First-principles data

## Cs3Ru2Cl9 [R3m]
r2SCAN+U results
magnetization M: 0.00 Bohr magnetons per atom

## SrVNiAs$_2$ [P4/nmm]
r²SCAN results
mass density: 5.90 g/cc
atomization energy per atom: 4.15 eV per atom
density of states at the Fermi energy: 0.51 per eV per atom

## KCN [R3m]
r²SCAN results
ΔH$_f$: -0.37 eV per atom
observed: KCN (Fm-3m): formation enthalpy = -113 kJ/mol (298 K)

## Tc$_2$OBr$_4$Cl$_2$ [C2/m]
r2SCAN+rVV10 results
mass density: 4.62 g/cc
decomposition energy ΔE$_d$ (compound minus competing phases): 85 meV per atom
atomization energy per atom: 3.55 eV per atom

## Cs2PtF6 [P-3m1]
HSE06 results
magnetization M: 0.00 Bohr magnetons per atom

## PbICl [P4/nmm]
r2SCAN+rVV10 results
computed VBM–CBM gap: 3.04 eV

## MgFeO2 [P-1]
r2SCAN+U results
mass density: 4.76 g/cc
decomposition energy ΔE$_d$ (compound minus competing phases): 15 meV per atom

## CoMn$_2$MoO$_6$ [R3]
r2SCAN+U results
magnetization M: 0.00 Bohr magnetons per atom